Calculated properties

| Formula | System | Functional | Remark | Enthalpy at 298 K relative to the separated reactants [kJ/mol] |
|---|---|---|---|---|
| reactant complex of the gas-phase abstraction Ir(EtCp)(cod) + H → Ir(cyclo[C(CH2CH2)CHCHCHCH])(cod) + H2 | doublet; cod: 1,5-cyclooctadiene | PW6B95-D3(BJ)//ωB97X-D3(BJ) | not checked against measurements | -0.7 |
| intermediate in the gas-phase ligand-exchange reaction VOCl3 + BH3 → VH(O)Cl2 + BH2Cl | on the singlet surface, new bonds made with the old ones still present | PW6B95-D3(BJ)//ωB97X-D3(BJ) | not checked against measurements | -57.6 |
| product complex of the gas-phase protolysis Ru(C2H5)Cp(CO)2 + CH3OH → Ru(C2H5)(CH3O)(CO)2 + CpH | spin singlet | r²SCAN-D4//ωB97X-D3(BJ) | not checked against measurements | 79.2 |
| the reactant complex of the gas-phase ligand exchange AlH(CH3)2 + AlH(CH3)2 → AlH2(CH3) + Al(CH3)3 | singlet | r²SCAN-D4//ωB97X-D3(BJ) | not checked against measurements | -154.0 |